{"compound": "B1 Ca1 O5 Ta1", "space_group": "No. 15", "method": "r2SCAN", "density ρ [g/cm³]": 5.86}
{"compound": "Nb2 Ni1 S5", "space_group": "No. 63", "method": "r²SCAN+rVV10", "density ρ [g/cm³]": 4.27}
{"compound": "F2 H4 N1 O2 P1", "space_group": "No. 62", "method": "r²SCAN+rVV10", "density ρ [g/cm³]": 2.06}
{"compound": "As2 Cr1 La1 O8", "space_group": "No. 164", "method": "r²SCAN+U", "density ρ [g/cm³]": 4.66}
{"compound": "Ag1 In1 Pd1 Pt1", "space_group": "No. 216", "method": "r2SCAN", "remark": "elastically unstable", "density ρ [g/cm³]": 13}
{"compound": "orthorhombic Bi4Ti3O12", "space_group": "No. 41", "method": "r2SCAN", "density ρ [g/cm³]": 7.93, "experiment": "density = 7.85 g/cm³ (orthorhombic)"}
{"compound": "Al2 Cu1 Ir2 Mn1 V2", "space_group": "No. 115", "method": "r2SCAN", "density ρ [g/cm³]": 10.2}
{"compound": "Ba2Pt4SnGe3", "space_group": "P-4m2", "method": "r2SCAN", "density ρ [g/cm³]": 10.7}
{"compound": "Au2 Sn1 Te4 Zn1", "space_group": "No. 121", "method": "r²SCAN+rVV10", "density ρ [g/cm³]": 7.28}
{"compound": "Ca1 F6 Nb1", "space_group": "No. 2", "method": "r2SCAN", "density ρ [g/cm³]": 2.72}
{"compound": "Fe7 Ge4", "space_group": "No. 187", "method": "r2SCAN", "density ρ [g/cm³]": 7.84}
{"compound": "Ge2 Se1 Te2", "space_group": "No. 36", "method": "r²SCAN+rVV10", "density ρ [g/cm³]": 6.09}
{"compound": "Al1 Se1 Sn1", "space_group": "No. 166", "method": "r²SCAN+rVV10", "density ρ [g/cm³]": 4.43}
{"compound": "O6 Sc1 Sr2 Ta1", "space_group": "No. 12", "method": "r2SCAN", "density ρ [g/cm³]": 6.30}
{"compound": "Sr2Pd3AuSn4", "space_group": "P-4m2", "method": "r2SCAN", "density ρ [g/cm³]": 8.19}
{"compound": "Ag6 As5 Ba2", "space_group": "No. 139", "method": "r2SCAN", "density ρ [g/cm³]": 7.28}
{"compound": "Fe1 Ni1 Sc1 Si2", "space_group": "No. 119", "method": "r2SCAN", "density ρ [g/cm³]": 5.14}
{"compound": "O4 V1 Zr1", "space_group": "No. 109", "method": "r²SCAN+U", "density ρ [g/cm³]": 5.03}
{"compound": "Co1 Fe5 Pt4", "space_group": "No. 47", "method": "r2SCAN", "density ρ [g/cm³]": 13.8}
{"compound": "Fe1 Ge2 In3 Y3", "space_group": "No. 189", "method": "r2SCAN", "density ρ [g/cm³]": 6.83}
{"compound": "Sc3SbO7", "space_group": "C2221", "method": "r2SCAN", "density ρ [g/cm³]": 4.84}
{"compound": "C6H12Cl2GeSe2", "space_group": "Cmc21", "method": "r²SCAN+rVV10", "density ρ [g/cm³]": 2.35}
{"compound": "In1 Se8 V4", "space_group": "No. 216", "method": "r2SCAN", "density ρ [g/cm³]": 5.44}
{"compound": "As3 Au1 Ca2 Cu4", "space_group": "No. 115", "method": "r2SCAN", "density ρ [g/cm³]": 7.10}
{"compound": "Cu1 La1 Sn3", "space_group": "No. 65", "method": "r2SCAN", "density ρ [g/cm³]": 7.31}
{"compound": "BaAs2F8", "space_group": "C2/m", "method": "r²SCAN+rVV10", "density ρ [g/cm³]": 4.55}
{"compound": "O6 Sr2 Ta1 W1", "space_group": "No. 225", "method": "r²SCAN+U", "density ρ [g/cm³]": 7.95}
{"compound": "Cl6 Pu1 Rb2 Tl1", "space_group": "No. 14", "method": "r²SCAN+rVV10", "density ρ [g/cm³]": 4.18}
{"compound": "Ag1 Cu1 F6 Mn1", "space_group": "No. 102", "method": "r²SCAN+U", "density ρ [g/cm³]": 4.90}
{"compound": "Al1 O22 Sr2 V11", "space_group": "No. 38", "method": "r²SCAN+U", "density ρ [g/cm³]": 4.87}
{"compound": "Ir1 Li8 O6", "space_group": "No. 148", "method": "r2SCAN", "density ρ [g/cm³]": 4.57}
{"compound": "Pd1 Rh8 Y3", "space_group": "No. 160", "method": "r2SCAN", "density ρ [g/cm³]": 9.71}